Crystal	Space group	Theory	Result
Pt2Pd2Ni	I4/mmm	r2SCAN meta-GGA	NN Ni–Pt separation 2.60 angstrom; Pd–Pd nearest-neighbor distance 2.74 angstrom
Zn4ZrSc	F-43m	r2SCAN meta-GGA	Zn–Zn nearest-neighbor distance 2.60 angstrom; NN Sc–Zn separation 3.05 angstrom; NN Zr–Zn separation 3.05 angstrom
Pd8Mg2Se	Immm	r2SCAN meta-GGA	NN Pd–Se separation 2.41 angstrom; NN Mg–Pd separation 2.71 angstrom; Pd–Pd nearest-neighbor distance 2.71 angstrom
SrNa5Br7	Cmcm	r2SCAN+rVV10	NN Na–Br separation 2.87 angstrom; NN Sr–Br separation 3.03 angstrom